First-principles data

Crystal & Symmetry & Case & Theory & Remark & Result \\
\hline
bare bixbyite In2O3(111) & - & band of the In-O stretch of O bonded to In and Mo (2 modes per cell) at the reacting site after the step MoO2Cl2 → MoO2Cl* + Cl*, 1.8 nm² cell & r²SCAN+rVV10 & not checked against measurements; other bonds also changed, which the equation doesn't show; noisy force constants; the product may have lower forms; less sure, as it couples to atoms that were held & integrated IR absorption intensity per cell, polarised along the surface normal 17 km/mol \\
Cu₃Al & Pmmn & freestanding [100]-oriented nanowire, 0.76 nm in diameter,, with the a axis shorter than b, 16 atoms per repeat, as Al4Cu12, 300 K, current along the wire & RPBE on rescaled r²SCAN geometries & not checked against measurements & ballistic conductance at -0.2 eV relative to the Fermi level 8.29 G₀; ballistic conductance at -0.1 eV relative to the Fermi level 6.55 G₀; ballistic conductance at +0.1 eV relative to the Fermi level 6.31 G₀; ballistic conductance at +0.2 eV relative to the Fermi level 6.05 G₀ \\
hydroxylated anatase TiO2(001), with 4.7 terminal OH per nm² & - & reaction O-H* + O-Ti(OMe)3* → (O)2Ti(OMe)2* + MeOH (later ligand exchange; following O-H* + Ti(OMe)4 → O-Ti(OMe)3* + MeOH; the grafted Ti is bonded to one O and one OH of the surface), 1.28 nm² cell & r²SCAN+rVV10 & may be largely strain; other bonds change too & d(Ti-O) of the new bond, product 1.89 Å \\
hydroxylated (1-102) surface of α-Al₂O₃ with OH coverages of 4.1 nm⁻² (terminal) and 4.1 nm⁻² (bridging) & - & O atom (bonded to H and C, and to Al of the surface; donating an H bond to O) of intact adsorbed acetic acid, coverage 0.82 per nm² & r²SCAN+rVV10 & a bond of the surface opens & bonded O–H distance 1.00 Å; bonded O–C distance 1.51 Å; r(O_ads–Al_surf) 1.96 Å; H···O distance of the donated hydrogen bond 1.65 Å; height above the topmost non-hydrogen atom of the adsorbate-free surface -0.1 Å \\
m-phase HfO₂ (P21/c) containing barium at 3.12% and tungsten at 3.12% of all cations & - & stress-free, one quasi-random Hf30BaWO64 cell & r2SCAN & not checked against measurements & direction-averaged optical permittivity 4.64 \\
H-covered GaN(000-1) & - & reaction InCH3(g) → InCH3* (adsorption of a growth species), H on three top atoms in four, 1.05 nm² cell & rev-vdW-DF2//r²SCAN+rVV10 & not checked against measurements & Ead (< 0 for a bound adsorbate) -1.07 eV \\
[Ba(C₆H₅O₂)(H₂O)₈]⁺(aq) ⇌ [Ba(C₆H₄O₂)(H₂O)₆](aq) + 2 H₂O + H⁺(aq) & - & ligand, in any protonation state: catecholate & r²SCAN-D4/SMD//B3LYP-D4 with 12 explicit outer waters & the same calculation in ωB97M-V/SMD missed its lab check; the method's mean absolute error on like measurements is 2.6 log units & pKa value at 25 °C 9.9 \\
HfSiO₄ & I4₁/amd & substitutional N impurity at the O site paired with a Si antisite on the Hf site, charge 0, spin 1/2, about Cs symmetry, nucleus: Hf with 7 O at 2.11 to 2.25 Å and 1 N at 2.41 Å, 2.41 Å from the atom with the most spin & PBEsol on HSE06 geometries & the isotropic part lacks core polarization & ¹⁷⁷Hf Fermi contact hyperfine interaction -11.7 MHz; dipolar ¹⁷⁷Hf hyperfine coupling constant T (A∥ = a_iso + 2T) -0.61 MHz \\
β-phase Ga₂O₃ (010) facet with a hydroxyl layer of 5.8 terminally bound and 5.8 bridge-bonded OH per nm² & - & C atom (in C4H10GaO3; bonded to 2 H, C and Ga; C-C 1.54 Å, C-Ga 1.97 Å) of the adsorbed product of the step O-GaEt2* + O3 → O-GaEt(CH2CH2-OOOH)* (earlier: GaEt3 binds at O-H and loses Et as C2H6), coverage 0.73 per nm² & HSE06 ΔSCF on r²SCAN+rVV10 geometries & its lab check passed, but had no case like this; the product may have lower forms & EB(C 1s) (adsorbate-free surface E_vac = 0, calibrated to one experimental line) 288.60 eV \\
amorphous In-Zn oxide (In:Zn = 1:5) & - & Zn atom (bonded to 4 O; to 5 O without the defect; 2.28 Å from the defect) at interstitial H (charge +1; as a hydroxyl; nearest metals Zn at 2.3 Å, Zn at 2.4 Å, Zn at 2.8 Å, Zn at 2.8 Å and Zn at 2.8 Å) & r2SCAN & not checked against measurements; a learned potential made the glass; without the cell's charged background, about 0.2 eV higher per unit of positive charge; with the core hole its sign may differ & initial-state chemical shift of the Zn 1s binding energy from its mean in the defect-free film 0.24 eV; ΔEB(Zn 1s, initial state) with respect to the same site in the defect-free cell 0.33 eV \\
hydroxylated (110) face of rutile SnO₂ with 4.7 terminal OH and 4.7 bridging OH per nm² & - & reaction O-H* + Ga(NMe2)3 → O-Ga(NMe2)2* + HNMe2 (first ligand exchange), 1.29 nm² cell & RPBE//r²SCAN+rVV10 & not checked against measurements; a structure isn't fully relaxed; charge probably enters the slab's conduction band, so it's sensitive to the k-mesh and method; sensitive to the slab's thickness & overall reaction energy at the best site found, separated reactants to separated products -0.09 eV \\
Y-doped SrZrO₃ perovskite with 1 Y on Zr sites and 1 interstitial hydrogen per 8 f.u. & - & lowest arrangement found, stress-free, space group P1, pseudocubic axes a ≤ b ≤ c & r²SCAN+rVV10 & not checked against measurements; the cell is polar, so this may be a frozen ferroelectric's response; includes local shifts around the defects & ionic contribution to the polarization based on formal charges 1.9 μC/cm2 \\
silicon-rich a-SiN:H ([H] = 13 at.%, cell composition Si₅₂N₅₆H₁₆) & - & reaction Si-H + HBr → Si-Br + H2 of one molecule with one Si-H bond, at one 1.49 Å bond picked as typical, with the attacked Si bonded to 2 H and 2 N, and the leaving H to 1 Si & PBE0-D3(BJ) on r²SCAN+rVV10 geometries & not checked against measurements; the glass is a bond-switching model & insertion energy of the intact molecule from the gas phase to a site beside the bond in the empty glass 0.81 eV \\
(001) face of bare monoclinic HfO₂ & - & ordered monolayer of the thiol C7H8S (R-SH → RS* + H*, R = benzyl, H* on a surface anion), 3.79 molecules per nm², 2 per cell & rev-vdW-DF2 & not checked against measurements; the surface may rebuild to a lower form & energy change per molecule on reaction of the gas with the uncoated surface (negative if energy is released) -1.84 eV; area-normalized reaction energy with respect to the uncoated substrate and the vapor (negative values favorable) -7.0 eV/nm² \\
gaseous TiPh(OMe)2 & - & name: dimethoxo(phenyl)titanium & ωB97M-V//ωB97X-D3(BJ) & not checked against measurements & adiabatic electron affinity (AEA) 0.55 eV \\
Sc_Al defect in the topmost plane of the Al-terminated (110) surface of Al₃Ta & - & - & BEEF-vdW on rescaled rev-vdW-DF2 geometries & the same calculation in rev-vdW-DF2 missed its lab check on pure metals & E_sub (Sc replacing Al, solid Sc and Al as references) 0.35 eV; segregation energy relative to the equivalent site 5.3 Å below the surface (negative if this site is favored) -0.69 eV \\
bare β-Si3N4(0001) & - & C atom (in C3H7O; bonded to H, O and 2 C) of reacted iPrOH (split into C3H7O (on Si) and H (on N)), coverage 0.67 per nm² & HSE06 ΔSCF on r²SCAN+rVV10 geometries & its lab check passed, but had no case like this; the surface is metastable, as it has a lower form; other products may be lower & EB(C 1s) (adsorbate-free surface E_vac = 0, calibrated to one experimental line) 291.60 eV \\
monoclinic ZrO₂ & P2₁/c & substitutional Ir impurity at the Zr site, net spin 4 μB at charge +3 and 3 μB at charge +2 & r2SCAN & the spin is unsure; one charge would lose its carrier to a band; such energies were too low in their lab check & Eem^vert (e⁻ capture, initial q = +3) 3.52 eV \\
dissociation step AlH(CH₃)₂(ad) → AlH(CH₃)(ad) + CH₃(ad) on Al/Ir-terminated IrAl(110) precovered with 15.6 × 10¹⁴ Ir atoms/cm² & - & 1.02 nm² cell & optB88-vdW//rev-vdW-DF2 & the same calculation in rev-vdW-DF2 missed its lab check on clean surfaces' barriers; a bond is so stretched that an adsorbate may be little more than its pieces; an adsorbed state may be short-lived; further bonds break past the saddle & ETS − E(separately adsorbed products) 1.22 eV \\
tetragonal (P42/nmc) HfO2 with Mg on 3.12% of the cation sites and Mo on 3.12% of the cation sites & - & stress-free, one quasi-random Hf30MgMoO64 cell & HSE06 & not checked against measurements; the tetragonal cell is distorted, and is tetragonal only on average; the cell is held, and may deform if free & direction-averaged optical permittivity 4.45 \\
clean 4H-SiC(11-20) surface & - & C atom (in C5H7O2; bonded to H and 2 C, and to C of the surface) of reacted acetylacetone (enol) (split into C5H7O2 (on C and Si) and H (on C)), coverage 0.93 per nm² & PBEsol ΔSCF on r²SCAN+rVV10 geometries & other products may be lower & EB(C 1s) (adsorbate-free surface E_vac = 0, calibrated to one experimental line) 289.86 eV; C 1s CLS relative to the substrate component 1.76 eV \\
As vacancy with added H near the Al₂O₃/As-terminated GaAs(001) interface & - & 0.7 Å into the GaAs from interface 1, the upper As-terminated (001) face of GaAs against Al2O3 & HSE06 & one site in one model; its depth differs with its charge & total spin moment in charge state -1 1 Bohr magnetons; nearest-neighbor distance of the H atom, to Al, charge state -1 1.650 Å; IAO charge of the H atom, charge state -1 -0.23 e; maximum on-site spin moment from Hirshfeld partitioning, on As, charge state -1 0.63 Bohr magnetons \\
a-InGaZnO (In:Ga:Zn = 2:1:1) & - & nearest metal to an H on metal at an O vacancy holding one H (charge +1) & LAK on r²SCAN geometries & such values missed their lab check; a learned potential made the glass; some sites include a lasting rearrangement of the glass & absolute ⁶⁷Zn C_Q (mean of 7 sites where that metal is Zn) 21.6 MHz; ⁶⁷Zn C_Q magnitude (min of 7 Zn sites) 15.8 MHz; upper end of the range of ⁶⁷Zn C_Q magnitudes across 7 sites occupied by zinc 32.4 MHz; standard deviation (1σ) of the magnitude of the ⁶⁷Zn quadrupolar coupling constant C_Q over 7 Zn sites 5.3 MHz; magnitude of the ⁶⁷Zn quadrupole coupling constant C_Q (e²qQ/h), mean of 4 sites bonded to 3 O and 1 H 18.4 MHz; magnitude of the ⁶⁷Zn quadrupole coupling constant C_Q (e²qQ/h), mean of 3 sites bonded to 4 O and 1 H 25.7 MHz \\
wurtzite ZnO & P63mc & Al on Zn's site next to Mg on Zn's site, charge +1, Cs symmetry & r2SCAN & - & average distance between the defect Al atom and 4 neighboring O atoms 1.791 Å; average distance between the defect Mg atom and 4 neighboring O atoms 1.968 Å; net integrated spin magnetization 0 Bohr magnetons \\